Relaxed structures from a DFT study of these cases:
- C on O's site with added H near the interface of amorphous Al2O3 on bixbyite In2O3(001)
- C on O's site near the interface of amorphous Al2O3 on bixbyite In2O3(001)

They can include metastable forms and reference structures, such as a clean host or a free molecule. Learned potentials proposed many of the starting structures, and made any amorphous part.

A periodic cell (Al44CIn48O137, charge +5, net moment 1 μB), relaxed in r2SCAN:
230
Lattice="10.1571 0 0 0 10.1571 0 0 0 26.5713" pbc="T T T"
O 6.685 4.1 0.052
O 2.151 4.548 0.179
O 3.918 9.368 0.306
In 0.182 4.996 0.861
In 2.67 7.702 0.868
In 0.225 9.766 0.986
In 7.97 2.703 1.086
In 5.293 5.378 1.131
In 7.608 7.717 1.091
In 5.304 0.518 1.218
In 2.759 2.755 1.154
O 9.341 1.205 2.025
O 1.215 6.374 2.086
O 6.343 9.084 2.091
O 4.258 3.998 2.272
O 4.001 6.751 2.28
O 8.866 4.143 2.417
O 6.769 6.29 2.439
O 9.082 8.62 2.427
O 1.73 9.1 2.357
O 3.711 1.292 2.539
O 6.552 1.724 2.575
O 1.493 3.561 2.65
In 7.856 0.096 3.244
In 2.682 5.213 3.234
In 10.022 2.656 3.549
In 5.524 7.748 3.547
In 0.494 7.717 3.557
In 4.973 2.612 3.728
In 2.67 0.092 3.888
In 7.874 5.24 3.912
O 6.507 3.705 4.727
O 4.035 8.703 4.706
O 8.774 1.255 4.788
O 1.324 1.633 4.754
O 1.776 6.283 4.845
O 9.144 6.793 4.767
O 6.808 9.21 4.81
O 3.707 4.087 5.055
O 6.382 6.499 5.125
O 1.257 9.068 5.144
O 9.293 4.005 5.22
O 4.089 1.324 5.295
In 5.345 4.996 6.041
In 0.119 0.432 6.11
In 2.575 2.639 6.064
In 7.83 2.68 6.075
In 2.694 7.761 6.089
In 7.781 7.8 6.123
In 5.245 9.935 6.139
In 0.164 5.58 6.162
O 6.402 1.362 7.085
O 4.145 6.305 7.191
O 9.178 9.119 7.151
O 1.393 4.065 7.32
O 6.785 4.205 7.448
O 1.728 1.266 7.535
O 8.738 6.36 7.524
O 3.627 9.109 7.508
O 9.084 1.722 7.592
O 1.288 6.904 7.556
O 6.4 8.733 7.583
In 7.744 0.119 8.367
In 2.605 5.505 8.367
In 5.917 2.73 8.645
In 0.453 2.594 8.698
In 9.883 7.8 8.748
In 4.88 7.807 8.759
In 2.529 10.141 9.014
In 7.783 5.315 9.073
C 3.824 2.852 9.268
O 2.871 3.645 9.52
O 6.751 1.258 9.916
O 9.35 3.736 9.912
O 6.355 6.802 9.86
O 1.269 8.702 9.902
O 8.677 9.207 9.933
O 3.851 1.771 9.975
O 3.542 6.435 9.96
O 1.233 1.359 10.325
O 6.517 4.062 10.277
O 9.14 6.465 10.335
O 4.044 9.257 10.282
In 7.82 2.67 11.313
In 5.242 5.547 11.321
In 7.676 7.784 11.338
In 0.068 9.961 11.344
In 5.226 0.47 11.407
In 2.679 7.867 11.367
In 10.062 5.002 11.528
In 2.507 2.469 11.686
O 4.057 3.961 12.123
O 1.206 6.448 12.338
O 6.26 9.085 12.273
O 9.168 1.361 12.38
O 6.394 1.8 12.606
O 6.778 6.316 12.624
O 1.218 3.707 12.69
O 8.629 4.078 12.723
O 4.026 6.849 12.662
O 9.072 8.74 12.664
O 1.665 9.224 12.663
O 3.653 1.211 12.879
In 2.708 5.293 13.401
In 7.65 0.106 13.498
In 4.936 2.739 13.911
In 0.381 7.726 13.879
In 9.906 2.715 14.031
In 5.47 7.703 14.015
In 7.803 5.31 14.262
In 2.517 0.028 14.386
O 3.719 4.184 14.788
O 8.883 6.979 14.902
O 6.952 8.921 14.903
O 4.133 9.016 15.031
O 1.045 1.443 15.092
O 6.675 3.548 15.113
O 8.654 1.135 15.201
O 5.798 1.2 15.159
O 2.096 6.322 15.218
O 6.005 6.079 15.282
O 9.319 4.191 15.383
O 1.058 8.947 15.441
Al 7.215 1.981 15.824
Al 7.995 8.085 15.99
Al 4.76 0.139 16.098
Al 10.118 0.185 16.145
O 3.316 1.164 16.266
Al 6.017 4.701 16.341
Al 3.056 4.914 16.3
O 1.582 3.893 16.446
Al 1.702 7.282 16.715
Al 1.9 2.119 16.79
Al 0.032 4.767 16.806
O 9.109 9.077 16.951
O 4.586 4.051 17.126
O 0.137 6.504 17.244
O 7.478 4.841 17.403
O 7.04 7.574 17.354
O 5.623 9.925 17.543
O 0.598 1.107 17.559
O 7.284 2.074 17.562
O 2.967 6.179 17.598
O 1.434 8.544 17.981
O 9.771 3.945 18.409
Al 7.505 6.28 18.419
Al 9.84 8.122 18.375
O 2.404 2.807 18.522
Al 8.009 3.436 18.485
Al 5.868 8.355 18.527
Al 4.13 3.208 18.609
Al 6.499 0.83 18.72
O 4.159 8.141 18.944
Al 0.721 0.714 19.308
Al 3.679 6.371 19.322
O 6.019 6.524 19.296
Al 2.569 8.75 19.298
O 4.983 1.81 19.37
Al 1.083 3.576 19.498
O 8.804 6.939 19.456
O 6.821 9.407 19.587
O 9.735 9.513 19.635
O 6.886 3.942 19.723
O 4.192 4.581 19.693
O 2.424 0.277 19.762
O 7.697 1.472 19.996
O 2.136 7.248 20.122
O 0.272 2.172 20.247
O 1.812 4.714 20.647
Al 5.878 5.294 20.613
Al 8.22 9.862 20.654
Al 3.915 1.004 20.76
Al 6.486 2.565 20.906
O 4.33 6.318 21.198
Al 8.474 6.795 21.256
O 3.08 2.425 21.532
Al 3.609 4.225 21.497
Al 1.502 6.299 21.459
O 5.544 1.194 21.706
Al 9.306 2.288 21.672
O 5.416 3.921 21.785
O 7.189 5.734 21.778
O 7.881 8.397 21.791
O 3.708 9.473 21.752
O 9.123 0.548 22.046
O 9.959 6.126 21.986
O 7.777 3.004 22.068
Al 3.96 7.722 22.17
O 0.204 3.367 22.656
O 2.33 7.28 22.75
Al 1.906 2.782 22.927
O 1.468 0.913 22.968
Al 6.846 4.213 23.058
O 2.814 4.459 23.091
Al 2.917 10.117 23.184
Al 6.961 8.319 23.319
Al 10.135 0.027 23.386
Al 5.709 1.151 23.44
Al 9.882 4.95 23.399
O 5.216 7.809 23.47
O 0.07 8.509 23.923
O 6.893 10.017 23.984
O 4.103 0.862 24.125
O 6.18 2.695 24.117
O 8.315 4.682 24.135
O 5.906 5.328 24.244
O 7.859 7.311 24.437
O 0.851 5.787 24.535
Al 1.713 7.6 24.461
O 2.515 9.232 24.613
O 1.784 2.97 24.715
O 9.503 0.999 24.8
Al 2.471 4.757 24.941
Al 4.898 6.668 24.857
Al 7.425 5.692 25.334
O 3.174 6.7 25.302
Al 9.392 7.736 25.344
Al 7.91 0.367 25.357
Al 0.519 2.14 25.572
O 4.302 4.441 25.598
Al 3.24 0.365 25.718
Al 5.497 3.056 25.675
O 6.023 6.798 26.292
O 0.863 7.986 26.281
O 8.577 9.137 26.286
O 6.907 1.303 26.428
O 4.283 1.911 26.461
O 9.697 3.204 26.527
O 8.795 6.305 26.508
O 1.629 1.053 26.553

A periodic cell (Al44CIn48O137, charge +6), relaxed in r2SCAN:
230
Lattice="10.1571 0 0 0 10.1571 0 0 0 26.5713" pbc="T T T"
O 1.607 1.101 0.062
O 6.545 4.001 0.16
O 2.014 4.504 0.41
O 3.89 9.516 0.364
In 0.022 5.086 0.64
In 2.707 7.824 0.719
In 0.173 9.761 0.942
In 7.927 2.698 1.011
In 5.249 5.415 1.033
In 7.512 7.755 1.011
In 5.328 0.589 1.212
In 2.727 2.719 1.266
O 9.322 1.196 2.009
O 0.973 6.388 2.031
O 6.279 9.099 2.105
O 3.944 6.848 2.186
O 4.196 4.087 2.259
O 1.675 9.058 2.316
O 8.885 4.137 2.372
O 6.729 6.302 2.415
O 9.01 8.622 2.391
O 6.568 1.756 2.589
O 3.784 1.332 2.799
In 2.546 5.348 2.881
In 7.826 0.08 3.202
O 1.665 3.446 3.178
In 9.885 2.605 3.505
In 0.38 7.699 3.51
In 5.5 7.721 3.528
In 5.119 2.832 3.633
In 2.577 10.142 3.823
In 7.883 5.244 3.851
O 1.206 1.425 4.726
O 8.652 1.238 4.792
O 6.649 3.752 4.766
O 1.831 6.055 4.795
O 9.12 6.746 4.773
O 4.054 8.752 4.775
O 6.871 9.121 4.78
O 6.314 6.486 5.135
O 1.247 8.919 5.141
O 4.004 3.816 5.169
O 9.385 3.921 5.244
In 2.106 3.185 5.348
In 10.135 0.315 6.043
O 3.603 1.131 5.961
In 2.693 7.557 5.995
In 5.454 9.899 6.082
In 7.852 2.693 6.198
In 5.378 4.983 6.16
In 0.118 5.572 6.197
In 7.744 7.689 6.185
C 2.992 0.531 6.897
O 6.393 1.327 7.11
O 1.443 4.004 7.172
O 4.077 6.373 7.222
O 9.105 9.046 7.152
O 1.906 0.961 7.422
O 3.51 9.595 7.392
O 8.69 6.263 7.524
O 1.298 6.862 7.523
O 9.265 1.671 7.562
O 6.619 4.055 7.584
O 6.316 8.685 7.598
In 7.791 0.121 8.44
In 2.528 5.443 8.525
In 0.471 2.776 8.775
In 9.932 7.77 8.793
In 5.704 2.605 8.882
In 4.974 7.7 8.884
In 7.765 5.226 9.155
In 2.637 0.144 9.471
O 3.977 1.835 9.779
O 9.085 3.66 9.843
O 1.692 4.17 9.929
O 6.487 6.782 9.91
O 1.365 8.686 9.864
O 8.762 9.188 9.934
O 6.838 1.219 9.951
O 3.666 6.403 9.978
O 1.203 1.428 10.278
O 6.371 4.036 10.327
O 9.223 6.421 10.3
O 4.183 9.153 10.254
In 5.226 0.529 11.433
In 7.832 2.721 11.362
In 2.701 2.769 11.384
In 0.134 4.931 11.382
In 5.306 5.59 11.42
In 2.699 7.809 11.406
In 7.781 7.778 11.393
In 0.108 9.996 11.389
O 4.136 4.073 12.218
O 6.322 9.131 12.242
O 1.248 6.479 12.336
O 9.202 1.389 12.379
O 1.787 9.331 12.531
O 6.428 1.841 12.624
O 1.358 3.709 12.725
O 8.759 4.159 12.66
O 6.842 6.362 12.661
O 4.066 6.877 12.712
O 9.145 8.748 12.684
O 3.642 1.357 12.751
In 7.7 0.141 13.489
In 2.697 5.34 13.503
In 4.941 2.791 13.899
In 9.993 2.798 13.972
In 0.445 7.72 13.95
In 5.489 7.766 14.044
In 7.89 5.343 14.246
In 2.504 0.183 14.296
O 3.825 4.307 14.863
O 8.909 7.01 14.944
O 6.975 8.984 14.905
O 4.13 9.14 14.954
O 5.819 1.281 15.146
O 1.092 1.631 15.127
O 6.732 3.608 15.084
O 1.964 6.564 15.131
O 8.679 1.193 15.184
O 0.943 9.247 15.227
O 6.069 6.141 15.3
O 9.372 4.218 15.385
Al 7.252 2.041 15.801
Al 8.021 8.135 15.981
Al 4.762 0.222 16.056
Al 10.095 0.29 16.107
O 3.352 1.267 16.251
Al 6.093 4.741 16.325
O 1.649 3.974 16.479
Al 3.229 4.767 16.452
Al 1.906 2.158 16.772
Al 0.058 4.779 16.819
Al 1.795 7.157 16.801
O 9.146 9.113 16.944
O 4.728 3.996 17.189
O 0.202 6.492 17.309
O 7.057 7.619 17.347
O 7.542 4.881 17.41
O 5.651 10.001 17.495
O 0.621 1.143 17.562
O 7.341 2.108 17.55
O 3.118 6.155 17.571
O 1.508 8.542 17.895
Al 9.885 8.15 18.329
O 9.821 3.951 18.423
Al 7.502 6.325 18.413
Al 5.895 8.452 18.442
O 2.458 2.84 18.526
Al 8.057 3.47 18.476
Al 6.556 0.868 18.694
Al 4.195 3.181 18.664
O 4.218 8.198 18.906
O 5.958 6.467 19.229
Al 2.614 8.766 19.239
Al 0.764 0.737 19.299
Al 3.89 6.408 19.316
O 5.035 1.789 19.404
O 8.807 6.981 19.439
Al 1.135 3.592 19.512
O 6.868 9.43 19.535
O 9.801 9.514 19.622
O 6.917 3.912 19.723
O 4.228 4.568 19.731
O 2.465 0.279 19.756
O 7.746 1.468 20.008
O 2.23 7.262 20.082
O 0.329 2.185 20.259
Al 5.933 5.26 20.606
Al 8.261 9.872 20.62
O 1.848 4.715 20.696
Al 3.952 1 20.777
Al 6.532 2.548 20.92
O 4.402 6.336 21.206
Al 8.521 6.831 21.238
Al 1.55 6.336 21.401
Al 3.652 4.233 21.529
O 3.123 2.427 21.561
O 5.575 1.2 21.736
Al 9.356 2.293 21.67
O 7.273 5.724 21.707
O 5.469 3.919 21.803
O 7.871 8.424 21.758
O 3.739 9.492 21.785
O 9.176 0.548 22.031
O 10.02 6.175 21.982
O 7.819 2.982 22.099
Al 3.99 7.733 22.166
O 0.26 3.366 22.679
O 2.364 7.273 22.746
O 1.509 0.945 23.015
Al 1.963 2.8 22.966
Al 6.917 4.242 23.041
O 2.885 4.443 23.164
Al 2.96 10.143 23.211
Al 6.906 8.361 23.265
Al 0.021 0.043 23.366
Al 9.964 4.97 23.368
Al 5.721 1.208 23.466
O 5.193 7.785 23.495
O 0.141 8.523 23.889
O 6.877 10.045 23.967
O 8.413 4.728 24.113
O 6.054 5.372 24.147
O 4.106 0.937 24.157
O 6.184 2.729 24.184
O 7.918 7.429 24.343
Al 1.746 7.637 24.429
O 0.881 5.765 24.61
O 2.532 9.286 24.659
O 9.526 0.976 24.806
O 1.812 2.984 24.789
Al 4.855 6.468 24.813
Al 2.472 4.739 25.053
Al 7.464 5.861 25.122
Al 7.911 0.354 25.323
Al 9.412 7.805 25.29
O 3.145 6.791 25.356
Al 0.505 2.148 25.573
Al 5.339 3.252 25.612
Al 3.238 0.471 25.726
O 4.218 4.63 25.679
O 6.033 6.821 26.219
O 0.84 8.027 26.277
O 8.581 9.135 26.262
O 8.734 6.38 26.419
O 6.966 1.159 26.513
O 4.248 1.994 26.512
O 9.636 3.198 26.484

A periodic cell (Al44CIn48O137, charge +6), relaxed in HSE06:
230
Lattice="10.1571 0 0 0 10.1571 0 0 0 26.5713" pbc="T T T"
O 1.595 1.125 0.058
O 6.497 3.965 0.21
O 3.891 9.552 0.35
O 1.985 4.53 0.437
In 10.136 5.069 0.684
In 2.734 7.875 0.683
In 0.168 9.779 0.947
In 7.91 2.682 1.022
In 5.241 5.412 1.046
In 7.495 7.765 1.005
In 5.319 0.6 1.217
In 2.724 2.734 1.271
O 9.31 1.195 2.021
O 0.852 6.35 2.121
O 3.909 6.847 2.144
O 6.257 9.094 2.106
O 4.178 4.106 2.301
O 1.663 9.068 2.317
O 8.855 4.107 2.388
O 6.721 6.309 2.419
O 8.974 8.651 2.384
O 6.545 1.741 2.603
O 3.771 1.327 2.794
In 2.495 5.362 2.831
In 7.801 0.086 3.212
O 1.648 3.438 3.151
In 9.883 2.589 3.517
In 5.498 7.71 3.529
In 0.319 7.753 3.498
In 5.102 2.82 3.646
In 2.577 10.142 3.839
In 7.879 5.238 3.855
O 8.669 1.219 4.794
O 1.234 1.451 4.761
O 6.657 3.743 4.755
O 9.129 6.733 4.78
O 4.041 8.689 4.763
O 6.859 9.105 4.782
O 1.917 5.862 4.865
O 6.316 6.467 5.141
O 1.249 8.881 5.119
O 9.381 3.912 5.248
In 2.083 3.292 5.318
O 4.056 3.649 5.287
O 3.625 0.994 5.946
In 2.694 7.488 5.966
In 0.004 0.326 6.055
In 5.459 9.862 6.098
In 7.851 2.674 6.191
In 5.382 4.954 6.159
In 0.099 5.558 6.215
In 7.747 7.68 6.189
C 3.013 0.434 6.898
O 6.418 1.296 7.11
O 9.114 9.048 7.139
O 1.418 3.996 7.192
O 4.077 6.331 7.224
O 1.944 0.892 7.423
O 3.519 9.513 7.415
O 8.687 6.265 7.53
O 1.294 6.851 7.512
O 9.279 1.67 7.563
O 6.626 4.034 7.582
O 6.324 8.661 7.602
In 7.809 0.122 8.436
In 2.523 5.446 8.525
In 0.471 2.781 8.787
In 9.944 7.777 8.792
In 5.726 2.597 8.886
In 4.975 7.696 8.892
In 7.771 5.226 9.161
In 2.65 0.147 9.482
O 4.003 1.834 9.79
O 6.86 1.222 9.946
O 9.094 3.669 9.85
O 1.699 4.179 9.934
O 6.487 6.776 9.914
O 1.372 8.691 9.864
O 8.775 9.188 9.922
O 3.66 6.417 9.971
O 1.222 1.435 10.269
O 6.384 4.037 10.325
O 9.233 6.424 10.293
O 4.193 9.159 10.257
In 5.24 0.535 11.433
In 7.843 2.727 11.367
In 2.718 2.783 11.384
In 0.147 4.942 11.384
In 5.316 5.594 11.419
In 2.704 7.814 11.408
In 7.79 7.782 11.388
In 0.12 9.998 11.386
O 4.146 4.087 12.222
O 6.347 9.145 12.231
O 9.212 1.391 12.374
O 1.259 6.488 12.35
O 1.811 9.357 12.504
O 6.441 1.843 12.621
O 3.658 1.375 12.747
O 1.372 3.723 12.72
O 8.776 4.165 12.658
O 6.85 6.366 12.653
O 4.075 6.882 12.709
O 9.16 8.747 12.668
In 7.72 0.141 13.48
In 2.711 5.351 13.508
In 4.949 2.794 13.892
In 10.007 2.809 13.964
In 0.441 7.716 13.957
In 5.499 7.772 14.038
In 7.892 5.343 14.24
In 2.51 0.186 14.283
O 3.832 4.312 14.864
O 8.906 7.007 14.934
O 6.986 8.986 14.888
O 4.146 9.158 14.93
O 1.09 1.637 15.117
O 6.734 3.616 15.082
O 1.96 6.565 15.137
O 8.676 1.197 15.179
O 5.818 1.302 15.151
O 0.935 9.267 15.186
O 6.082 6.146 15.291
O 9.372 4.215 15.378
Al 7.255 2.048 15.801
Al 4.764 0.233 16.046
Al 8.019 8.132 15.971
Al 10.097 0.293 16.09
O 3.344 1.261 16.232
Al 6.088 4.748 16.316
O 1.648 3.968 16.477
Al 3.23 4.754 16.455
Al 1.906 2.152 16.76
Al 0.054 4.769 16.813
Al 1.792 7.125 16.815
O 9.155 9.104 16.924
O 4.731 3.997 17.191
O 0.196 6.478 17.309
O 7.052 7.631 17.343
O 7.532 4.889 17.412
O 5.644 10.018 17.494
O 0.63 1.133 17.551
O 7.343 2.114 17.553
O 3.119 6.14 17.575
O 1.506 8.525 17.888
Al 9.881 8.154 18.317
O 9.816 3.946 18.416
Al 7.493 6.336 18.409
Al 5.894 8.471 18.432
O 2.461 2.84 18.52
Al 8.049 3.482 18.471
Al 6.551 0.881 18.698
Al 4.195 3.188 18.668
O 4.221 8.197 18.891
O 5.955 6.467 19.229
Al 2.616 8.761 19.227
Al 0.766 0.735 19.289
Al 3.898 6.411 19.317
O 5.03 1.795 19.41
O 8.8 6.99 19.431
Al 1.135 3.589 19.504
O 6.867 9.441 19.527
O 9.798 9.518 19.607
O 6.918 3.911 19.727
O 4.231 4.571 19.736
O 2.463 0.27 19.754
O 7.74 1.468 20.019
O 2.245 7.262 20.076
O 0.325 2.183 20.248
Al 5.933 5.262 20.606
Al 8.263 9.876 20.613
O 1.847 4.716 20.684
Al 3.946 1.008 20.782
Al 6.528 2.553 20.925
O 4.402 6.343 21.205
Al 8.519 6.838 21.228
Al 1.56 6.337 21.391
Al 3.649 4.234 21.527
O 3.115 2.432 21.565
O 5.565 1.213 21.742
Al 9.35 2.293 21.659
O 7.276 5.728 21.703
O 5.469 3.928 21.808
O 7.868 8.43 21.753
O 3.738 9.504 21.795
O 9.187 0.548 22.027
O 10.026 6.188 21.962
O 7.814 2.98 22.106
Al 3.992 7.74 22.164
O 0.252 3.378 22.662
O 2.364 7.287 22.732
O 1.506 0.964 23.038
Al 1.951 2.818 22.966
Al 6.923 4.249 23.041
Al 2.957 0.002 23.215
O 2.874 4.451 23.157
Al 6.907 8.373 23.262
Al 0.02 0.058 23.376
Al 9.971 4.988 23.351
Al 5.715 1.224 23.471
O 5.201 7.779 23.49
O 0.149 8.541 23.907
O 6.869 10.055 23.968
O 8.422 4.753 24.101
O 4.098 0.958 24.16
O 6.178 2.737 24.198
O 6.063 5.37 24.161
O 7.926 7.458 24.347
Al 1.75 7.645 24.411
O 0.885 5.798 24.587
O 2.535 9.297 24.66
O 9.514 0.987 24.81
O 1.779 3.024 24.791
Al 4.858 6.462 24.815
Al 2.454 4.767 25.053
Al 7.477 5.891 25.104
Al 7.905 0.352 25.327
O 3.147 6.807 25.346
Al 9.428 7.813 25.305
Al 0.487 2.168 25.575
Al 5.321 3.267 25.615
Al 3.226 0.503 25.721
O 4.202 4.647 25.679
O 6.035 6.812 26.225
O 0.848 8.04 26.306
O 8.587 9.14 26.269
O 8.735 6.388 26.42
O 6.962 1.141 26.527
O 4.23 2.013 26.518
O 9.61 3.201 26.495

A periodic cell (Al44CIn48O137, charge +5, net moment 1 μB), relaxed in HSE06:
230
Lattice="10.1571 0 0 0 10.1571 0 0 0 26.5713" pbc="T T T"
O 1.581 1.062 0.021
O 6.525 3.957 0.167
O 1.964 4.446 0.268
O 3.867 9.439 0.335
In 0.048 5.024 0.771
In 2.688 7.745 0.815
In 7.537 7.723 1.046
In 0.216 9.757 1.008
In 7.904 2.664 1.056
In 5.278 5.373 1.103
In 5.285 0.548 1.188
In 2.717 2.731 1.208
O 9.342 1.193 2.065
O 1.131 6.33 2.074
O 6.277 9.07 2.106
O 4.209 4.021 2.235
O 3.963 6.793 2.283
O 8.858 4.124 2.402
O 9.033 8.609 2.415
O 1.7 9.086 2.423
O 6.733 6.302 2.45
O 3.703 1.278 2.571
O 6.525 1.717 2.598
O 1.647 3.393 2.991
In 2.637 5.247 3.143
In 7.819 0.088 3.179
In 9.973 2.643 3.54
In 0.432 7.677 3.52
In 5.468 7.742 3.553
In 4.978 2.683 3.674
In 2.645 0.097 3.929
In 7.83 5.219 3.881
O 8.675 1.265 4.774
O 6.493 3.725 4.777
O 1.69 6.259 4.804
O 9.069 6.781 4.764
O 6.822 9.206 4.79
O 1.253 1.525 4.914
O 3.757 4.277 4.937
O 4.018 8.752 4.886
O 9.257 4.004 5.197
O 6.288 6.513 5.152
O 1.218 9.011 5.202
O 4.09 1.434 5.28
In 2.47 2.928 5.737
In 10.08 0.312 6.008
In 5.378 10.118 5.994
In 7.857 2.729 6.116
In 5.314 4.999 6.121
In 2.628 7.628 6.053
In 7.689 7.751 6.128
In 0.094 5.595 6.155
O 6.507 1.415 7.162
O 1.308 4.081 7.173
O 4.05 6.41 7.243
O 9.021 9.075 7.155
O 6.777 4.207 7.505
O 8.681 6.363 7.528
O 9.333 1.643 7.571
O 1.277 6.875 7.581
O 6.149 8.844 7.557
O 2.539 1.771 7.755
O 3.977 3.463 7.874
In 7.726 0.107 8.429
C 3.467 2.399 8.362
In 2.522 5.417 8.503
In 0.434 2.787 8.783
In 5.997 2.758 8.796
In 4.92 7.719 8.829
In 9.857 7.762 8.755
In 7.778 5.299 9.13
In 2.478 10.041 9.112
O 3.957 1.93 9.445
O 9.055 3.652 9.867
O 6.432 6.817 9.883
O 1.245 8.603 9.945
O 8.702 9.191 9.929
O 6.739 1.221 9.977
O 1.689 4.117 9.962
O 3.621 6.435 9.987
O 1.308 1.318 10.211
O 4.099 9.254 10.188
O 6.415 4.084 10.347
O 9.188 6.415 10.324
In 7.813 2.715 11.396
In 0.103 4.919 11.384
In 5.245 5.59 11.383
In 2.666 7.799 11.418
In 7.753 7.75 11.382
In 0.112 9.969 11.373
In 5.233 0.445 11.457
In 2.571 2.709 11.455
O 4.088 4.023 12.171
O 1.225 6.445 12.349
O 6.306 9.076 12.26
O 9.205 1.369 12.363
O 6.424 1.787 12.637
O 6.794 6.328 12.643
O 1.75 9.279 12.578
O 3.641 1.321 12.665
O 8.741 4.139 12.677
O 4.033 6.851 12.717
O 9.122 8.731 12.663
O 1.303 3.697 12.766
In 7.715 0.089 13.485
In 2.669 5.326 13.515
In 4.924 2.766 13.868
In 0.412 7.694 13.95
In 9.952 2.772 13.998
In 5.476 7.72 14.046
In 7.849 5.316 14.24
In 2.465 0.12 14.326
O 3.782 4.253 14.848
O 8.867 6.983 14.916
O 6.955 8.951 14.9
O 4.123 9.113 14.924
O 5.758 1.269 15.15
O 1.051 1.589 15.12
O 6.696 3.573 15.075
O 1.921 6.544 15.129
O 8.635 1.159 15.18
O 0.885 9.219 15.222
O 6.042 6.091 15.294
O 9.321 4.183 15.39
Al 7.203 2.003 15.799
Al 7.991 8.093 15.982
Al 4.736 0.178 16.055
Al 10.055 0.249 16.115
O 3.295 1.187 16.227
Al 6.069 4.698 16.332
O 1.606 3.917 16.458
Al 3.198 4.687 16.459
Al 1.871 2.104 16.773
Al 0.013 4.717 16.826
Al 1.752 7.07 16.822
O 9.112 9.068 16.944
O 4.701 3.935 17.18
O 0.152 6.427 17.299
O 7.032 7.568 17.343
O 7.511 4.832 17.419
O 7.302 2.063 17.544
O 5.628 9.952 17.489
O 0.594 1.089 17.563
O 3.078 6.077 17.565
O 1.468 8.468 17.897
Al 9.846 8.111 18.337
O 9.787 3.888 18.419
Al 7.48 6.28 18.42
Al 5.87 8.399 18.448
O 2.435 2.805 18.501
Al 8.02 3.41 18.489
Al 6.517 0.825 18.703
Al 4.173 3.141 18.678
O 4.183 8.139 18.864
O 5.939 6.433 19.227
Al 2.586 8.708 19.237
Al 0.737 0.683 19.307
Al 3.853 6.364 19.334
O 4.992 1.73 19.39
O 8.781 6.949 19.434
Al 1.112 3.542 19.514
O 6.835 9.39 19.537
O 9.763 9.474 19.616
O 2.435 0.22 19.742
O 6.877 3.868 19.718
O 4.21 4.532 19.73
O 7.71 1.432 19.996
O 2.215 7.202 20.07
O 0.299 2.136 20.246
Al 5.914 5.233 20.619
Al 8.229 9.833 20.636
O 1.833 4.677 20.662
Al 3.941 0.949 20.786
Al 6.516 2.52 20.938
O 4.392 6.316 21.195
Al 8.511 6.8 21.244
Al 1.561 6.287 21.418
O 3.102 2.383 21.528
Al 3.637 4.174 21.524
O 5.562 1.172 21.737
Al 9.344 2.251 21.681
O 7.272 5.681 21.688
O 5.453 3.89 21.804
O 7.846 8.383 21.772
O 3.733 9.45 21.77
O 9.156 0.506 22.027
O 10.018 6.147 21.955
O 7.807 2.947 22.095
Al 4.002 7.693 22.2
O 0.241 3.356 22.627
O 2.366 7.249 22.739
Al 1.927 2.759 22.939
O 1.481 0.902 22.957
Al 6.919 4.203 23.067
O 2.845 4.401 23.12
Al 2.93 10.106 23.19
Al 6.907 8.314 23.312
Al 0.004 0.007 23.383
Al 9.968 4.955 23.36
Al 5.705 1.167 23.478
O 5.2 7.73 23.514
O 0.132 8.494 23.918
O 6.869 10.01 23.985
O 4.083 0.888 24.125
O 8.424 4.701 24.108
O 6.167 2.698 24.175
O 6.085 5.352 24.156
O 7.932 7.401 24.389
Al 1.756 7.596 24.448
O 0.9 5.773 24.546
O 2.504 9.258 24.625
O 1.748 2.943 24.729
O 9.498 0.964 24.788
Al 4.846 6.381 24.87
Al 2.433 4.697 25.04
Al 7.485 5.824 25.159
Al 9.435 7.78 25.345
Al 7.91 0.316 25.351
O 3.149 6.784 25.385
Al 0.473 2.131 25.589
Al 5.322 3.224 25.611
O 4.212 4.611 25.618
Al 3.211 0.414 25.718
O 6.051 6.747 26.259
O 0.853 8.02 26.326
O 8.596 9.114 26.298
O 4.229 1.955 26.445
O 6.962 1.123 26.533
O 9.606 3.164 26.522
O 8.773 6.335 26.459
